At the DFT-PBEsol level, BaSrTi2O6 in Cm (+0.5% uniaxial strain along [100]) shows a longest distance from Sr to its first shell of neighbours of 2.944 Å.
At the DFT-PBEsol level, orthorhombic BaSrZr$_{2}$O$_{6}$ in #38 (-1.5% [010] uniaxial strain) shows a longest distance from Sr to its first shell of neighbours of 3.235 Å and a mean transverse strain of 0.431 %.
According to DFT-r2SCAN, Ba2SrTi3O9 in Amm2 (-0.75% uniaxial strain along [100]) has a longest distance from Sr to its first shell of neighbours of 2.983 Å and a mean transverse strain of 0.295 %.
At the DFT-PBE level, orthorhombic Sr$_{2}$HfTiO$_{6}$ in #38 shows a longest distance from Sr to its first shell of neighbours of 3.205 Å.
According to DFT-PBE, orthorhombic BaSr$_{2}$Ru$_{3}$O$_{9}$ in #65 has a longest distance from Sr to its first shell of neighbours of 2.838 Å.
According to DFT-r2SCAN, orthorhombic SrCa$_{3}$Zn$_{2}$N$_{4}$ in #38 (-0.75% (001) biaxial strain) has a longest distance from Sr to its first shell of neighbours of 2.578 Å and a strain normal to the (001) plane of 0.319 %.
At the DFT-PBE level, orthorhombic strontium diiodide (SrI$_{2}$) in #62 shows a longest distance from Sr to its first shell of neighbours of 3.510 Å.